First-principles data

1. GePN3 (C2/c): r2SCAN+rVV10 volume per atom 10.1 Å³/atom
2. GdMnO3 (Pnma): r2SCAN+U+rVV10 calculated density 7.49 g/cm³, E_hull (compound itself excluded from the hull) -76 meV/atom
3. monoclinic ordered NbI3.5Br0.5 (Cc): r2SCAN+D4 net magnetic moment μ 0.00 μB/atom
4. KCdInSb2 (I-4m2): HSEsol net magnetic moment μ 0.00 μB/atom
5. GdSeI (Pmmn): r2SCAN+D3 net magnetic moment μ 0.00 μB/atom
6. tetragonal Fe4RuRh3 (P4/mmm): r2SCAN calculated density 9.77 g/cm³, atomisation energy per atom 5.34 eV per atom, DOS(E_F) 0.39 per eV per atom
7. orthorhombic Fe2Pd3Pt3 (Pmmm): r2SCAN (remark: the magnetic order is undecided) maximum local magnetic moment 3.57 μ_B, spontaneous magnetization 0.94 T, absolute value of the spin polarization at E_F 44 %, FM stabilisation energy against the most favourable competing order 2 meV per magnetic atom
8. trigonal Li3CoFe5F18 (P321): r2SCAN+U FM stabilisation energy against the most favourable competing order -16 meV per magnetic atom
9. monoclinic KCu3RuSe4 (P2): HSE06 computed band gap E_g 0.00 eV
10. monoclinic MnRuO4 (P2/c): r2SCAN+U calculated density 6.14 g/cm³, DOS(E_F) 0.24 per eV per atom
11. PbCuO2 (Imma): HSE06 computed band gap E_g 1.95 eV
12. rhombohedral TlB2F7 (R-3m): DD-r2SCANH with spin-orbit coupling offset of the lowest direct gap above the band gap computed with DD-r²SCANH 0.10 eV